DFT results

## RnF2 (radon difluoride) (No. 194)
HSE06+D3 results
computed bandgap energy: 4.20 eV